DFT results

Within r²SCAN+rVV10, Sr2ZnSbAs in Cmc21 is found to have a volume of 29.6 Å³/atom.
Na2Fe2Cl7 in P21 was studied in r²SCAN+U+rVV10, where its volume equals 26.6 Å³/atom.